SrAuZn2Ge (No. 107) by r2SCAN -> bulk modulus 73 GPa
Ti3IrN (No. 63) by PBEsol -> bulk modulus 221 GPa
MgHgGe2As4 (I-4) by r2SCAN+rVV10 -> bulk modulus 63 GPa
LaRhSb (No. 62) by r2SCAN -> bulk modulus 98 GPa
C15 NbCo2 by r2SCAN -> bulk modulus 210 GPa
MnGa (No. 166) by r2SCAN -> bulk modulus 82 GPa
MnSn2 (I4/mcm) by r2SCAN -> bulk modulus 56 GPa
ZrMnPt6 (No. 123) by r2SCAN -> bulk modulus 232 GPa